Computed values

Crystal & Space group & Case & Theory & Remark & Result \\
\hline
Bi2CsMg4Sb & #123 & neutral native Bi interstitial, supercell size: 32 atoms & vdW-DF-C09 & doubtful & net spin moment of the cell 0.148 μB; largest spin moment on one atom 0.014 μB \\
C2CsN5 & #15 & B substituting for C (2-fold site), 1-in-8 replacement & PBEsol & - & net spin moment of the cell 1 μB; largest spin moment on one atom 0.322 μB \\
BeI3Rb & #12 & Te substituting for I (3-fold site), 1-in-18 replacement & PBEsol & - & net spin moment of the cell 1 μB; largest spin moment on one atom 0.322 μB \\
F8Sn2Zr & #12 & Bi substituting for Sn, 1-in-6 replacement & r2SCAN+rVV10 & - & net spin moment of the cell 1 μB \\